Calculated properties

Sr$_{7}$Bi$_{3}$O$_{2}$ (I4/mmm) by MACE-MPA-0 (machine-learned potential) (remark: without LO-TO splitting) -> highest phonon wavenumber at q = 0 (without LO–TO splitting) 215 1/cm
Mg$_{2}$CdZnO$_{4}$ (P3m1), -1.2% biaxial strain in the (0001) plane by HISS -> effective mass of electrons 0.42 mₑ
Ta$_{2}$CrWN$_{2}$ (P2$_{1}$/m) by r2SCAN -> density 14.69 g/cc, avg. NN distance r$_{NN}$ 2.148 Å, cell length a 6.083 Å, b-axis length 3.047 Å, cell length c 7.630 Å, conventional unit cell angle β 90.32 degrees
Sr2FeMoSe6 (Fm-3m) by LDA (remark: doubtful: it includes the strain energy of another functional's geometry) -> E$_{f}$ -0.72 eV per atom
W2B (I4/mcm), +1.8% shear strain between [001] and [100] by SG4 -> density of electronic states g(E) within roughly 0.2 eV on either side of the Fermi level 0.574 states/eV per atom
Cu$_{3}$AgNb$_{4}$O$_{12}$ (P1) by r2SCAN (remark: doubtful) -> harmonic mean of the directional hole effective masses 2.610 mₑ
TaW$_{3}$S$_{7}$Te (P3m1) by rVV10 -> volume per atom 19.8 Å³/atom
RuMoS$_{4}$Cl (P4/nmm) by r²SCAN+rVV10 -> E$_{f}$ -0.34 eV per atom
SrIn$_{2}$SnO$_{6}$ (R$\bar{3}$) by r²SCAN+rVV10 (remark: doubtful: it includes the strain energy of another functional's geometry) -> E$_{f}$ -2.18 eV per atom
Cd6S2SeTe3 (Cm), +1% biaxial strain in the (001) plane by GW (G0W0 from r²SCAN) -> calculated band-gap energy 1.30 eV
TiSnPt$_{2}$S$_{8}$ (C2/m) by PET-OMat-S (machine-learned potential) -> E$_{f}$ -0.56 eV per atom
Ca3Ta2O3S4 (P63) by SevenNet-0 (machine-learned potential) -> bulk modulus B$_{0}$ 53 GPa
MnRuPt2Ni2 (P2/m) by r2SCAN -> density of electronic states g(E) within roughly 0.4 eV on either side of the Fermi level 1.113 states/eV per atom, largest atomic spin magnetic moment 3.549 μB
NaCl-type ScSb by vdW-DF2 -> c$_{44}$ 27.46 GPa, Poisson's ratio (Voigt–Reuss–Hill average) 0.246, polycrystalline longitudinal elastic wave velocity v$_{l}$ 4.557 km s⁻¹, isotropic aggregate V$_{S}$ 2.646 km s⁻¹, θ$_{D}$^el 289.0 K
YMnFeGe$_{2}$ (I$\bar{4}$m2) by LDA -> calculated band-gap energy 0.00 eV
Ca$_{2}$Zn$_{4}$AlSi$_{3}$ (C222) by HSEsol -> calculated band-gap energy 0.00 eV
CsLaCdSe$_{3}$ (Cmcm), on the lattice of CsLaCdTe3 by HSE06 -> avg. NN distance r$_{NN}$ 2.970 Å
Pt$_{2}$Ni$_{3}$Al$_{5}$ (P4/mmm) by mBEEF (remark: doubtful: it includes the strain energy of another functional's geometry) -> E$_{f}$ -0.92 eV per atom
La$_{2}$TaNbO$_{8}$ (P2), +1.5% shear strain between [100] and [010] by GW (G0W0 from r²SCAN) -> calculated band-gap energy 5.39 eV
MoW$_{3}$S$_{7}$Se (P3m1) by rev-vdW-DF2 -> E$_{f}$ -0.93 eV per atom
CCl$_{2}$F$_{2}$ (Fdd2), at 1 GPa by rev-vdW-DF2 -> volume per atom 17.9 Å³/atom
AlHf$_{2}$NbO$_{8}$ (I$\bar{4}$m2), -2.4% biaxial strain in the (001) plane by r2SCAN -> volume per atom 11.6 Å³/atom
Sc6Zn7 (R-3m) by r2SCAN -> c$_{33}$ 120.0 GPa, c$_{44}$ 37.05 GPa, Poisson's ratio (Voigt–Reuss–Hill average) 0.303, polycrystalline longitudinal elastic wave velocity v$_{l}$ 4.957 km s⁻¹, isotropic aggregate V$_{S}$ 2.634 km s⁻¹, θ$_{D}$^el 333.7 K
Hf4Se2TeS5 (Cm) by r²SCAN+SOC (remark: doubtful: it includes the strain energy of another functional's geometry) -> E$_{f}$ -1.64 eV per atom